Calculated properties

1. Ba3SrCa4Sn4 [No. 6]: HSE density 4.174 g/cm³, average nearest-neighbour interatomic distance 3.360 Å, unit-cell parameter a 8.788 Å, lattice constant b 5.280 Å, lattice parameter c 9.730 Å, lattice parameter β (conventional cell) 90.22 degrees